Calculated properties

We ran r2SCAN+rVV10 on Ca2LaRu (space group Cmcm) and found that its average Bader charge of Ca is 1.09 e, its average Bader charge of La is 0.34 e and its average Bader charge of Ru is -2.45 e. When intermetallic MgRh$_{4}$Ga$_{3}$ (space group R$\bar{3}$m) is calculated with r²SCAN, the average Bader charge of Mg is 1.61 e, the average Bader charge of Rh is -0.84 e and the average Bader charge of Ga is 0.58 e. When WCr$_{3}$B$_{2}$ (tungsten chromium boride) (space group Fmm2) is calculated with r²SCAN, the average Bader charge of W is 0.34 e, the average Bader charge of Cr is 0.62 e and the average Bader charge of B is -1.10 e. When Na$_{2}$PaI$_{8}$ (sodium protactinium iodide) (space group C2/m) is calculated with r2SCAN+rVV10, the average Bader charge of Na is 0.87 e, the average Bader charge of Pa is 2.13 e and the average Bader charge of I is -0.48 e. We ran r²SCAN on Mg$_{8}$PdSi$_{2}$ (magnesium palladium silicide) (space group C2/m) and found that its average Bader charge of Mg is 1.42 e, its average Bader charge of Pd is -4.61 e and its average Bader charge of Si is -3.36 e. When intermetallic Sr$_{2}$Pd$_{5}$Ag$_{5}$ (space group Pmmm) is calculated with r²SCAN, the average Bader charge of Sr is 1.46 e, the average Bader charge of Pd is -0.42 e and the average Bader charge of Ag is -0.16 e. We ran r2SCAN+U on Pu₂NaCs₃Br₉ (space group P3̄m1) and found that its average Bader charge of Cs is 0.89 e, its average Bader charge of Na is 0.87 e, its average Bader charge of Pu is 1.73 e and its average Bader charge of Br is -0.78 e. When intermetallic TbRhZn (space group Pnma) is calculated with r²SCAN, the average Bader charge of Tb is 1.50 e, the average Bader charge of Rh is -1.42 e and the average Bader charge of Zn is -0.08 e. When NbCrNi (space group Amm2) is calculated with r²SCAN, the average Bader charge of Nb is 0.78 e, the average Bader charge of Cr is 0.02 e and the average Bader charge of Ni is -0.80 e. When intermetallic Ca$_{2}$La$_{2}$Pt$_{3}$ (space group R$\bar{3}$m) is calculated with r²SCAN, the average Bader charge of Ca is 1.34 e, the average Bader charge of La is 1.40 e and the average Bader charge of Pt is -1.83 e. When RuNiMgP₂ (space group I4̄m2) is calculated with r²SCAN, the average Bader charge of Mg is 1.66 e, the average Bader charge of Ni is -0.01 e, the average Bader charge of Ru is -0.43 e and the average Bader charge of P is -0.61 e. When Sr3Zn2Ge2 (space group C2/m) is calculated with r²SCAN, the average Bader charge of Sr is 1.33 e, the average Bader charge of Zn is -0.55 e and the average Bader charge of Ge is -1.44 e. When intermetallic PtIn$_{2}$ (space group Fm$\bar{3}$m) is calculated with r²SCAN, the average Bader charge of Pt is -1.35 e and the average Bader charge of In is 0.67 e. We ran r²SCAN on O$_{25}$P$_{6}$Sn$_{5}$ (space group R$\bar{3}$) and found that its average Bader charge of Sn is 2.73 e, its average Bader charge of P is 3.91 e and its average Bader charge of O is -1.48 e. When intermetallic NiPd$_{14}$Cu (space group Amm2) is calculated with r²SCAN, the average Bader charge of Ni is 0.42 e, the average Bader charge of Pd is -0.05 e and the average Bader charge of Cu is 0.28 e. We ran r2SCAN+rVV10 on AsCl$_{6}$KPb (space group P312) and found that its average Bader charge of K is 0.87 e, its average Bader charge of Pb is 1.34 e, its average Bader charge of As is 1.38 e and its average Bader charge of Cl is -0.60 e. When CsSmMnSe3 (space group Cmcm) is calculated with r2SCAN+rVV10, the average Bader charge of Cs is 0.81 e, the average Bader charge of Sm is 1.86 e, the average Bader charge of Mn is 1.03 e and the average Bader charge of Se is -1.23 e. We ran r2SCAN+rVV10 on Ba$_{11}$Ta$_{6}$S$_{26}$ (barium tantalum sulfide) (space group P1) and found that its average Bader charge of Ba is 1.53 e, its average Bader charge of Ta is 2.17 e and its average Bader charge of S is -1.15 e. When intermetallic Y$_{2}$IrAg (space group Fm$\bar{3}$m) is calculated with r²SCAN, the average Bader charge of Y is 1.65 e, the average Bader charge of Ir is -2.25 e and the average Bader charge of Ag is -1.05 e. When MnCo (space group Cm) is calculated with r²SCAN, the average Bader charge of Mn is 0.34 e and the average Bader charge of Co is -0.34 e. We ran r²SCAN on intermetallic Ir$_{2}$TaAl (space group P4/mmm) and found that its average Bader charge of Ir is -1.82 e, its average Bader charge of Ta is 1.39 e and its average Bader charge of Al is 2.25 e. We ran r2SCAN+U on O$_{9}$S$_{3}$V (space group Cc) and found that its average Bader charge of V is 1.84 e, its average Bader charge of S is 3.44 e and its average Bader charge of O is -1.35 e. We ran r²SCAN on CaZr$_{4}$O$_{9}$ (calcium zirconium oxide) (space group C2/m) and found that its average Bader charge of Ca is 1.55 e, its average Bader charge of Zr is 2.67 e and its average Bader charge of O is -1.36 e. When RbSmS$_{2}$ (rubidium samarium sulfide) (space group R$\bar{3}$m) is calculated with r2SCAN+rVV10, the average Bader charge of Rb is 0.80 e, the average Bader charge of Sm is 1.96 e and the average Bader charge of S is -1.38 e. We ran r2SCAN+U on AsO$_{12}$Pu$_{3}$Rb$_{2}$ (space group P$\bar{1}$) and found that its average Bader charge of Rb is 0.92 e, its average Bader charge of Pu is 2.68 e, its average Bader charge of As is 2.90 e and its average Bader charge of O is -1.07 e. We ran r²SCAN on SrNi$_{6}$P$_{2}$ (strontium nickel phosphide) (space group Cmmm) and found that its average Bader charge of Sr is 1.44 e, its average Bader charge of Ni is 0.01 e and its average Bader charge of P is -0.75 e. When B$_{4}$Ca$_{3}$Mn$_{3}$O$_{15}$Y (space group Pm) is calculated with r2SCAN+U, the average Bader charge of Ca is 1.63 e, the average Bader charge of Y is 2.30 e, the average Bader charge of Mn is 1.85 e, the average Bader charge of B is 2.41 e and the average Bader charge of O is -1.49 e. When Ca3Pd2Zn2 (space group Pbcm) is calculated with r²SCAN, the average Bader charge of Ca is 1.33 e, the average Bader charge of Pd is -1.38 e and the average Bader charge of Zn is -0.61 e. We ran r²SCAN on HfFeGe (hafnium iron germanide) (space group Pnma) and found that its average Bader charge of Hf is 1.50 e, its average Bader charge of Fe is -0.10 e and its average Bader charge of Ge is -1.40 e. We ran r2SCAN+U on Mg$_{2}$MnF$_{6}$ (magnesium manganese fluoride) (space group P$\bar{3}$1m) and found that its average Bader charge of Mg is 1.79 e, its average Bader charge of Mn is 1.68 e and its average Bader charge of F is -0.88 e. We ran r²SCAN on YbPd2SiP (space group I4mm) and found that its average Bader charge of Yb is 1.51 e, its average Bader charge of Pd is -0.53 e, its average Bader charge of Si is 0.71 e and its average Bader charge of P is -1.16 e. We ran r²SCAN on intermetallic Hf$_{2}$Pt$_{3}$Zn (space group P4mm) and found that its average Bader charge of Hf is 1.88 e, its average Bader charge of Pt is -1.28 e and its average Bader charge of Zn is 0.08 e.